Simulation summary

| formula | system | theory | remark | forward activation barrier from the adsorbed reactant [eV] |
|---|---|---|---|---|
| the reaction Sc(cyclo[C(CH2)CHCHCHCH])* → Sc* + cyclo[C(CH2)CHCHCHCH]* on Al/Sc-terminated Al3Sc(111) | - | RPBE//rev-vdW-DF2 | a much lower path may exist; DFT didn't follow the whole path | 2.21 |
| Rh(CH2CHCH2)(CO)* dissociation into Rh(CH2CHCH2)* and CO* on Rh(211) | - | rev-vdW-DF2 | this method missed its lab check; the saddle is mainly another motion than the bond's breaking | 0.39 |
| surface reaction cyclo[C(CCH)CCHCHCHCH](ads) → cyclo[C(C)CCHCHCHCH](ads) + CH(ads) on Mo(110) | - | optB88-vdW//rev-vdW-DF2 | the same calculation in rev-vdW-DF2 missed its lab check | 1.12 |
| dissociation of adsorbed TiHF3 into adsorbed TiF3 and an adsorbed H atom on Al-terminated γ-TiAl(110) | - | r2SCAN+rVV10//rev-vdW-DF2 | the same calculation in rev-vdW-DF2 missed its lab check; the saddle is mainly another motion than the bond's breaking; the slab's lower magnetic state isn't used | 0.58 |
| dissociation of adsorbed Ru(CH2CHCHCH2) into adsorbed Ru(CH2CHCHCH) and H on Ru(10-15) | - | optB88-vdW//rev-vdW-DF2 | the same calculation in rev-vdW-DF2 missed its lab check | 0.65 |
| CH2C* → CHC* + H* on the Si-terminated tetragonal MoSi2(112) surface | - | optB88-vdW//rev-vdW-DF2 | the same calculation in rev-vdW-DF2 missed its lab check; the surface itself rearranges | 1.52 |
| dissociation of adsorbed COOH into adsorbed COH and O on Co(0001) | - | rev-vdW-DF2 | this method missed its lab check | 0.88 |
| cleavage of adsorbed SiF2N(CH3)2 into adsorbed SiFN(CH3)2 and one F adatom on the Si-terminated (021) face of TiSi2 in the C49 structure (lattice constants ordered a < c < b) | - | r2SCAN+rVV10//rev-vdW-DF2 | the same calculation in rev-vdW-DF2 missed its lab check | 0.59 |
| the reaction SiH(CH3)2* → SiHCH3* + CH3* on W(110) | - | rev-vdW-DF2 | this method missed its lab check | 0.30 |
| detachment of acac from SiH in SiHOC(CH3)(CHC(CH3)(O))* on Ir(211), with both fragments remaining adsorbed | acac: acetylacetonate | r2SCAN+rVV10//rev-vdW-DF2 | the same calculation in rev-vdW-DF2 missed its lab check | 0.56 |
| dissociation of adsorbed Ta(C2H5)(CH3)3Cl into adsorbed Ta(CH3)3Cl and C2H5 on the Al-terminated Al3Ta(110) surface | - | optB88-vdW//rev-vdW-DF2 | the same calculation in rev-vdW-DF2 missed its lab check | 0.34 |
| the reaction B2* → 2 B* on Si-terminated TaSi2(10-12) | - | RPBE//rev-vdW-DF2 | the surface itself rearranges; a lower path, on which other bonds change too, may exist | 0.97 |